amorphous indium gallium zinc oxide with an atomic ratio of In:Ga:Zn = 10:1:1, In atom (bonded to 5 O at 2.05 to 2.37 Å), undefected host, quenched structure no. 3 by r2SCAN with semicore states (remark: such values missed their lab check, which had only other elements; a learned potential made the glass) → ¹¹⁵In NQCC (C_Q) -142 MHz
1H-WS2 monolayer, free-standing, with two side-by-side S vacancies in the upper S plane and one Rh atom, relaxed adsorption geometry, approach from above, periodic sheet of 79 atoms by r2SCAN+rVV10 → highest occupied level relative to vacuum on the atom side -5.52 eV, lowest unoccupied eigenvalue aligned to the electrostatic vacuum potential on the atom's side -4.95 eV
β-Si3N4(0001) surface terminated with 6.0 NH2 and 6.0 NH per nm², band of the bend of NH bonded to two Si (the 3rd highest in wavenumber of 3 such; one mode per cell) at the reacting site after the step N-H* + SiMe3Cl → N-SiMe2Cl* + CH4, slab model with a cell area of 1.5 nm² by r2SCAN+rVV10 (remark: not checked against measurements; the product may have lower forms) → IR intensity per cell with the field normal to the surface 0.6 km/mol
amorphous indium zinc oxide with an atomic In:Zn ratio of 2:1, In atom (bonded to 4 O; to 5 O without the defect; 2.44 Å from the defect) at an O vacancy (charge +2; the missing O was bonded to 3 In and 1 Zn; nearest metals Zn at 1.9 Å, In at 2.1 Å, In at 2.4 Å, In at 2.9 Å and In at 3.3 Å) by LAK on r2SCAN geometries (remark: such values missed their lab check, which had only other elements; a learned potential made the glass; includes a lasting rearrangement of the glass) → ¹¹⁵In NQCC (C_Q) -245 MHz
bare Ru(0001) slab, reaction Ta(NMe2)5 → C10H29N5Ta* + H* (by C-H scission; Ta(NMe2)5 = pentakis(dimethylamido)tantalum) at a full inhibitor layer of aniline (bound by aniline → C6H6N* + ½ H2; 1.9 per nm²), 1.57 nm² periodic slab model by r2SCAN+rVV10 (remark: not checked against measurements; a product has no bond to the surface, and might desorb) → reaction energy from the separated reactants to the adsorbed products -0.51 eV
lanthanum- and cerium-doped Pca2_1 ZrO2 with the two dopants on 12.5% and 6.25% of the cation sites respectively and 3.12% of the O sites vacant for charge compensation, fully relaxed, one Zr26La4Ce2O62 special quasirandom structure (SQS), single-domain, x_1 along the long axis and x_3 along P, with P referenced to fluorite by LDA (remark: not checked against measurements; the polar phase is strongly distorted) → piezo coefficient d33 -2.8 pm/V, piezo coefficient d31 3.1 pm/V, piezo coefficient d32 -0.2 pm/V, piezo coefficient d15 5.5 pm/V, piezo coefficient d24 11.5 pm/V, d33,f of a substrate-clamped film along the c axis -1.77 pm/V
P in place of one Al atom 4.4 Å below the Al/Ir-terminated IrAl(110) surface by rev-vdW-DF2 (remark: this method missed its lab check on pure metals) → formation energy of substitutional P at the Al site relative to PH3(g) − 3/2 H2(g) and Al(s) 2.43 eV
isolated neutral As–Ta diatomic system, energies in the center-of-mass system, collision at zero impact parameter, lowest state found by scalar-relativistic LDA (remark: not checked against measurements; lacks spin-orbit coupling, which matters here) → minimum internuclear distance at a collision energy of 1 eV 1.735 Å, minimum internuclear distance at a collision energy of 3 eV 1.688 Å, minimum internuclear distance at a collision energy of 10 eV 1.572 Å, minimum internuclear distance at a collision energy of 30 eV 1.385 Å, minimum internuclear distance at a collision energy of 100 eV 1.128 Å
cleavage of the Si–C bond in Si(OH)3-CH2SiH3 (model cluster for SiC or SiCO) by aqueous F⁻, 4 additional explicit water molecules, 1 M etchant, associative mechanism by ωB97M-V/C-PCM//B3LYP-D4 (remark: this method missed its lab check) → Gibbs free energy of association of the separated reactants into the reactant complex at 25 °C 6.5 kJ/mol, Gibbs free energy of the first transition state (Si-F bond formation) relative to the separated reactants at 25 °C 47.3 kJ/mol, ΔG(INT) vs. separated reactants (adduct, 25 °C) 33.0 kJ/mol, Gibbs energy of the Si–C cleavage/H-transfer transition state (TS2) at 25 °C measured from the reactants at infinite separation 128.3 kJ/mol, ΔG_PC relative to isolated reactants (T = 25 °C) -65.2 kJ/mol
bare (0001) surface of α-Al2O3, ordered monolayer of the carboxylic acid C11H5F17O2 (R-COOH → RCOO* + H*, R = 1H,1H,2H,2H-perfluorodecyl, H* on a surface anion), areal density 2.56 nm⁻², 1-molecule supercell by rev-vdW-DF2 (remark: this kind of calculation missed its lab check) → monolayer thickness (top atom of the uncoated surface to top atom of the molecules, excluding H) 10.9 Å
amorphous InGaZnO4, Ga atom (bonded to 4 O; 2.96 Å from the defect) at an O vacancy (charge +2; the missing O was bonded to 2 In and 1 Zn; nearest metals In at 2.2 Å, Ga at 2.4 Å, Zn at 2.7 Å, Ga at 3.0 Å and In at 3.0 Å) by r²SCAN (remark: not checked against measurements; a learned potential made the glass; without the cell's charged background, about 0.2 eV higher per unit of positive charge; with the core hole its sign may differ) → Ga 1s binding energy shift without final-state effects, relative to the Ga average in the defect-free film -0.10 eV, Ga 1s binding energy shift in the initial-state approximation, relative to the same atom without the defect -0.24 eV
isolated neutral Cr–As diatomic system, zero of energy at infinitely separated atoms, lowest electronic state obtained by scalar-relativistic CCSD(T) (remark: not checked against measurements) → interaction energy at a separation of 1.6 Å 5.481 eV, interaction energy at a separation of 1.8 Å 0.642 eV, interaction energy at a separation of 2 Å -1.196 eV, interaction energy at a separation of 2.2 Å -1.717 eV